Compound; Space group; System; expt.; Method; Electron effective mass [m_e]
MgBeZn2O4; I-42m; -; -; hybrid DFT (HSE06); 0.33
indium sesquioxide; C2/m; (001)-plane biaxial strain: +3%, cell clamped out of plane; unstrained In2O3 (cubic, Ia-3): electron mass 0.3 m_e; DFT (r2SCAN); 0.15
Cs4Li2PBi; Amm2; -; -; WC; 0.17
CaLaPO; R-3m; -; -; DFT (r2SCAN); 1.89